Calculated properties

We ran r²SCAN on LaPt<sub>2</sub>Al<sub>4</sub> in #62 and found that its mean Bader basin volume (La) is 22.8 Å³, its mean Bader basin volume (Pt) is 35.4 Å³ and its mean Bader basin volume (Al) is 9.4 Å³. When La<sub>2</sub>PdN in #63 is calculated with r²SCAN, the elastic constant (C11) is 127 GPa, the elastic constant (C12) is 63.8 GPa, the elastic constant (C13) is 53.3 GPa, the elastic constant (C22) is 133 GPa, the elastic constant (C23) is 73.5 GPa and the elastic constant (C33) is 127 GPa. When BABF in #190 is calculated with r²SCAN, the hole mass (in the ab plane) is 3.9 m_e and the hole mass (along c) is 28 m_e. When YRh2Si2 in I4/mmm is calculated with r²SCAN, the electrons per atom (filled shells, Y 4d) is 2.1, the band centre from the Fermi level (filled shells, Y 4d) is -2.94 eV, the electrons per atom (filled shells, Rh 4d) is 8.4, the band centre from the Fermi level (filled shells, Rh 4d) is -3.48 eV, the electrons per atom (filled shells, Si 3p) is 2.8 and the band centre from the Fermi level (filled shells, Si 3p) is -4.05 eV. We ran r²SCAN on HfTiSn in #189 and found that its quadrupole coupling size (Ti) is 8.83 MHz and its highest NQR line (Ti) is 1.83 MHz. We ran r²SCAN on Zr<sub>6</sub>IrPt in #139 and found that its states at Fermi level with spin-orbit coupling is 0.84 per eV per atom and its cohesive energy with spin-orbit coupling is 6.14 eV/atom. When LaRh<sub>2</sub>Si<sub>2</sub> in #139 is calculated with r²SCAN, the field gradient Vzz (Si) is 2.08 ×10²¹ V/m² and the field gradient's asymmetry (Si) is 0.00. When chromium nitride in #109 is calculated with r²SCAN, the states at the Fermi level is 0.23 per eV per atom.